DFT-r2SCAN run on GdAgCuI5 in P21 finished: volume = 36.9 A^3/atom
r2SCAN+U run on La4Mn2PdPtO12 in P-1 finished: volume = 12.8 A^3/atom
DFT-PBE run on La2Pd9Al8 in R-3m finished: volume = 17.2 A^3/atom
r2SCAN+rVV10 run on TlHg2SbTe4 in R-3m finished: volume = 34.2 A^3/atom
DFT-PBE run on Ti2OsPt in I4/mmm finished: volume = 15.3 A^3/atom
r2SCAN+U run on Ca3CdCr8O16 in P-4m2 finished: volume = 11.7 A^3/atom
DFT-r2SCAN run on Li6NI2Cl in Fm-3m finished: volume = 18.6 A^3/atom
r2SCAN+rVV10 run on Ba4NI4F in I222 finished: volume = 36.1 A^3/atom